According to SCAN, rutile-type O₂Ru has a near-Fermi-level density of states (DOS, window half-width ≈ 0.2 eV) of 0.472 states/eV per atom.
According to DFT (PBE), A15 Nb₃Pt (Pm-3n) has a near-Fermi-level density of states (DOS, window half-width ≈ 0.2 eV) of 1.218 states/eV per atom.
At the DFT (PBE) level, a sheet of VSnS4 (-1% uniaxial strain in its plane, at right angles to a shortest lattice vector) shows a near-Fermi-level density of states (DOS, window half-width ≈ 0.2 eV) of 0.411 states/eV per atom, a spin polarization near EF of 65.08 % and a maximum spin magnetic moment on a single atom of 0.754 Bohr magnetons.
At the r2SCAN meta-GGA level, Ta6GeSi (Pm-3) shows a near-Fermi-level density of states (DOS, window half-width ≈ 0.2 eV) of 0.974 states/eV per atom.
According to AM05, C₂Ge₃Si₄Sn (Cm) ((001) biaxial strain, ε = +2%) has a near-Fermi-level density of states (DOS, window half-width ≈ 0.2 eV) of 0.057 states/eV per atom.
According to DFT (PBEsol), CoNi₃Si₄ (cobalt nickel silicide) (R3) ((0001) biaxial strain, ε = -0.5%) has a near-Fermi-level density of states (DOS, window half-width ≈ 0.2 eV) of 0.270 states/eV per atom, a strain energy per atom of 0.602 meV per atom and a mean in-plane normal stress in the tension-positive convention of -1.717 GPa.
At the r2SCAN meta-GGA level, orthorhombic NiSi (Pnma) ((001) biaxial strain, ε = -1%) shows a near-Fermi-level density of states (DOS, window half-width ≈ 0.2 eV) of 0.283 states/eV per atom.
According to rev-vdW-DF2, SnMoSe4 (P-6m2) (-3% biaxial strain in the (0001) plane) has a near-Fermi-level density of states (DOS, window half-width ≈ 0.2 eV) of 0.424 states/eV per atom and a mean in-plane normal stress in the tension-positive convention of -1.907 GPa.
At the DFT (PBE) level, Ti₃CoPd₂Ge₃ (titanium cobalt palladium germanide) (Amm2) (uniaxially strained by +0.5% along [100]) shows a near-Fermi-level density of states (DOS, window half-width ≈ 0.2 eV) of 0.785 states/eV per atom, a strain energy per atom of 0.212 meV per atom and a longitudinal stress in uniaxial tension (+) or compression (−) of 0.538 GPa.
According to revPBE, ZrNbN2 (P4/mmm) (-1.5% biaxial strain in the (001) plane) has a near-Fermi-level density of states (DOS, window half-width ≈ 0.2 eV) of 0.433 states/eV per atom, a ⟨vF⟩ of 8.461 10⁵ m/s, a strain energy per atom of 10.97 meV per atom and a mean in-plane normal stress in the tension-positive convention of -10.18 GPa.
According to DFT (PBEsol), SbBN2 (R3m) (-2.4% biaxial strain in the (0001) plane, other dimensions held) has a near-Fermi-level density of states (DOS, window half-width ≈ 0.2 eV) of 0.211 states/eV per atom, a ⟨vF⟩ of 5.218 10⁵ m/s and a mean in-plane normal stress in the tension-positive convention of -14.23 GPa.
According to DFT (PBE), ZrTiVN₃ (zirconium titanium vanadium nitride) (P3m1) (ε = +1.6% along [1-100], all other strain components zero) has a near-Fermi-level density of states (DOS, window half-width ≈ 0.2 eV) of 0.537 states/eV per atom.
According to DFT (PBE), Mn6ZnGeC2 (P4/mmm) has a near-Fermi-level density of states (DOS, window half-width ≈ 0.2 eV) of 0.747 states/eV per atom, a spin polarization near EF of -41.96 % and a maximum spin magnetic moment on a single atom of 2.063 Bohr magnetons.
At the r2SCAN meta-GGA level, HfN₄SiZr₂ (Pmm2) shows a near-Fermi-level density of states (DOS, window half-width ≈ 0.2 eV) of 0.210 states/eV per atom.
At the DFT (PBE) level, a two-dimensional (2D) nanosheet of ZrSnSe₄ (zirconium tin selenide) (uniaxial strain εyy = -2.4%, y in-plane and ⊥ shortest lattice vector) shows a near-Fermi-level density of states (DOS, window half-width ≈ 0.2 eV) of 0.205 states/eV per atom, a strain energy per atom of 2.787 meV per atom and a uniaxial membrane stress (negative in compression) of -0.937 N/m.
At the r2SCAN+rVV10 level, Ni₃PtSi₄ (nickel platinum silicide) (Pm) (sheared by +2.25% between the [100] and [010] axes) shows a near-Fermi-level density of states (DOS, window half-width ≈ 0.2 eV) of 0.286 states/eV per atom.